Calculations on Tl2LaNpSe4 (space group P2/m) with r²SCAN+rVV10 yield a Np-projected spin moment magnitude from a calculation with spin-orbit coupling of 3.59 μB.
With r2SCAN, we obtain for Hf₄NiZn₃ (space group P4/mmm) a Ni-projected spin moment magnitude from a calculation with spin-orbit coupling of 0.48 μB.